Compound & Space group & System & Functional & Result \\
\hline
SnGeTe$_2$ & Pm & Ge–Sn exchange defect, charge: 0 & r²SCAN+rVV10 & energy cost of swapping two nearby atoms -0.09 eV \\
Ag8GeS6 & Pna21 & interstitial H & DD-RSH-CAM & charge-state transition level (+1/0) referenced to the VBM 1.75 eV; donor ionization energy (+1/0) 0.01 eV \\
NaPr(SeO$_4$)$_2$ & P$\bar{1}$ & Zr dopant on a Pr site (ZrPr) & r²SCAN with HSE06 band edges & ZPL position for hole capture by a center of charge -1 2.92 eV; Franck-Condon shift d$_{FC}$ for capture of a hole by a center of charge -1 1.45 eV; average phonon energy ⟨ħω⟩ for hole trapping at a defect of charge -1 50 meV; lower limit of the Huang-Rhys parameter for hole capture at q = -1 29.2; classical activation barrier to radiationless hole capture at a centre of charge -1 0.38 eV; free-to-bound emission peak (radiative hole capture, initial q = -1) 1.48 eV \\
(111)-oriented LiRuIn$_2$ surface & Fm$\bar{3}$m & terminated by a half layer of Li, with In beneath & r2SCAN & outward displacement of the outermost Li atoms relative to the slab centre -0.04 Å \\
Cu$_2$P$_7$ & C2/m & S dopant on a P site (SP), site 8j at 0.12 0.34 0.17, in the growth that favours it most & r²SCAN with HSE06 band edges & ΔE$_f$(q = +1) with the Fermi energy at the VBM 0.63 eV; ΔE$_f$(q = 0) with the Fermi energy at the VBM 0.92 eV; ΔE$_f$(q = -1) with the Fermi energy at the VBM 1.86 eV \\
AgAl$_{0.375}$Ga$_{0.625}$Se$_2$ & I$\bar{4}$2d & randomly mixed alloy & HSE06 & calculated E$_{gap}$ with SO coupling 1.67 eV; calculated bandgap bowing coefficient b 0.16 eV \\
LaTi$_{0.5}$Rh$_{0.5}$O$_3$ & Pnma & randomly mixed alloy & HSE06 & calculated electronic band gap 1.44 eV \\
(001)-oriented Al$_2$GeS surface & I$\bar{4}$2d & terminated by a half layer of Al, with GeS beneath, from the bulk band edges & r2SCAN & E$_{vac}$ − E$_{CBM}$ 4.36 eV \\